Computed values

In4P2AsSb in Amm2, neutral antisite In on the Sb sublattice (In_Sb), periodic cell with 32 atoms by DFT (PBE) (remark: doubtful) => net spin moment of the cell 0.296 μB, largest spin moment on one atom 0.024 μB
Ge3SiO8 in P2/m, N incorporated on the O sublattice (N_O) (site 3 of 4), doped with 6.25% nitrogen by DFT (PBEsol) => net spin moment of the cell 0.998 μB, largest spin moment on one atom 0.538 μB
MgCdS2 in R3m, Bi incorporated on the S sublattice (Bi_S) (next to 3 Cd and 1 Mg), 1 of 14 replaced by revPBE+D3 => net spin moment of the cell 1 μB, largest spin moment on one atom 0.195 μB
cubic Si3N4, neutral N vacancy (V_N), periodic cell with 28 atoms by DFT (PBE) (remark: doubtful) => net spin moment of the cell 0.332 μB, largest spin moment on one atom 0.063 μB
BiSb3Se2Te4 in R3m, Sn incorporated on the Sb sublattice (Sn_Sb) (site 1 of 3), doped with 11.1% tin by PBE+D3(BJ) (remark: doubtful: the moment doesn't fit the electron count, so bands are partly filled on this k-mesh) => net spin moment of the cell 0.507 μB, largest spin moment on one atom 0.054 μB
AlInGa2O6 in R3, Hg incorporated on the Al sublattice (Hg_Al), 1 of 4 replaced by DFT (PBEsol) => net spin moment of the cell 1 μB, largest spin moment on one atom 0.187 μB
Pb3ZrTi2O9 in Pmm2, N incorporated on the O sublattice (N_O) (site 1 of 6), doped with 11.1% nitrogen by revPBE => net spin moment of the cell 0.935 μB, largest spin moment on one atom 0.239 μB
CaF2 in Fm-3m, O substituting for F, 1 in 16 by DFT (PBE) => net spin moment of the cell 1 μB, largest spin moment on one atom 0.806 μB